Simulation summary

[LDA] Pd3Cd (Pm-3m): compression modulus = 189 GPa
[PET-MAD-S 1.6 (machine-learned potential)] YScIn6 (P4/mmm): compression modulus = 55 GPa
[rev-vdW-DF2] HfTi2S6 (P-31m): compression modulus = 41 GPa
[HSE] SrTlO6Br (P312): compression modulus = 87 GPa
[GGA-PBEsol] LaCsSeTe (R3m): compression modulus = 30 GPa
[MACE-MPA-0 (machine-learned potential)] MnAl6Si2 (P-62m): compression modulus = 86 GPa
[PET-OMat-S (machine-learned potential)] Sc2Pb3Ge (Pm): compression modulus = 55 GPa
[r²SCAN] Ru4Co2MnNi (Amm2) (remark: doubtful): compression modulus = 223 GPa
[SevenNet-l3i5 (machine-learned potential)] CeIr3B (Pm-3m): compression modulus = 198 GPa
[PET-MAD-S 1.6 (machine-learned potential)] Rb2Si3Te5 (C2/m): compression modulus = 20 GPa
[WC] Sc2PdAg (Fm-3m): compression modulus = 113 GPa
[PET-OMAD-S (machine-learned potential)] Ta2NbW2Al4 (C2/m): compression modulus = 166 GPa
[SevenNet-l3i5 (machine-learned potential)] MgCu2SiSSe3 (P1), P1 site ordering, fraction of unlike pairs = 50%: compression modulus = 63 GPa
[GGA-PBEsol] ThSnSe3 (P2_1/m): compression modulus = 48 GPa
[r²SCAN] Ca2LuPd7P3 (I-4m2): compression modulus = 126 GPa
[r²SCAN] Nb3Ru5Ir4 (Pmmm): compression modulus = 311 GPa
[PET-OMat-S (machine-learned potential)] HfNb3O6 (R-3): compression modulus = 142 GPa
[MACE-MPA-0 (machine-learned potential)] TaCoCu4 (F-43m): compression modulus = 194 GPa
[rev-vdW-DF2] ZnHgS2 (P2_1/m): compression modulus = 18 GPa
[PET-OMat-S (machine-learned potential)] ZrNi3Ge2 (P63/mmc): compression modulus = 156 GPa
[r²SCAN] BaGd2Se3 (P-3m1), in the unit cell of BaLa2Se3: compression modulus = 38 GPa
[MACE-MPA-0 (machine-learned potential)] Co3Cu5 (P4/mmm): compression modulus = 149 GPa
[SevenNet-l3i5 (machine-learned potential)] Ru4NiSi5 (C2/m): compression modulus = 286 GPa
[r2SCAN+D3(BJ)] ZrVS2Se2 (P-6m2): compression modulus = 44 GPa
[GGA-PBEsol] Sc4GeAsTe2 (P2/m): compression modulus = 78 GPa
[MACE-MPA-0 (machine-learned potential)] Nb5Mo (P-3m1): compression modulus = 197 GPa
[r²SCAN] In6AsSb5 (Pmm2): compression modulus = 45 GPa
[HSE] Au6NiBi (P4/mmm): compression modulus = 122 GPa
[HSE] Co3Mo2Al (P4/mmm): compression modulus = 262 GPa
[MACE-MPA-0 (machine-learned potential)] ZnMnF6 (P312): compression modulus = 61 GPa
[MACE-MPA-0 (machine-learned potential)] GdNiO2 (R-3m): compression modulus = 114 GPa
[MACE-MPA-0 (machine-learned potential)] Mn3Ir4 (I4/mmm): compression modulus = 192 GPa